First-principles data

formula, symmetry, functional, result
CaCo₂AsN, No. 63, r2SCAN meta-GGA, shear modulus G 66.8 GPa; E 167 GPa; Poisson ratio (ν) 0.25; crystal density 6.02 g/cm^3; bulk modulus B 112 GPa; universal anisotropy index A^U 0.12
Ba₄Pd₃Ag, No. 25, r2SCAN meta-GGA, shear modulus G 13.7 GPa; E 35.8 GPa; Poisson ratio (ν) 0.30; crystal density 6.34 g/cm^3; bulk modulus B 30.4 GPa; universal anisotropy index A^U 0.23
Ce5YN6, C2/m, r2SCAN meta-GGA, N 2p orbital occupancy per atom 3.9; N 2p-band center vs. EF (occupied states) -2.92 eV
Ba₂Zn, No. 139, r2SCAN+rVV10, absorptive part of the interband relative permittivity at 0.5 eV 24; absorptive part of the interband relative permittivity at 0.75 eV 26; absorptive part of the interband relative permittivity at 1 eV 24; absorptive part of the interband relative permittivity at 1.25 eV 20; absorptive part of the interband relative permittivity at 1.5 eV 17; absorptive part of the interband relative permittivity at 2 eV 8.8
Mg₂Au₆ZnAl, No. 2, r2SCAN meta-GGA, unscreened plasma energy of the conduction electrons 6.57 eV; smallest principal Drude plasma energy ħω_p 5.83 eV; localized surface plasmon resonance quality factor −ε1/ε2 at 633 nm 1.0; solar absorptance αs (opaque) 25 %; fraction of daylight transmitted by a 10-nm-thick film 26 %; spectral width of the hyperbolic regime 0.00 eV
ZnScCrO₄, No. 74, r2SCAN+U, CBM effective mass 1.20 m_e
Hf₂Co₂Ir₂ZnAl, No. 115, r2SCAN meta-GGA, product of resistivity and electron mean free path along the least favourable axis 20.4 ×10⁻¹⁶ Ω m²
YGeF₇, No. 4, r2SCAN meta-GGA, average partial charge on yttrium by Bader partitioning 2.46 e; average partial charge on germanium by Bader partitioning 2.84 e; average partial charge on fluorine by Bader partitioning -0.76 e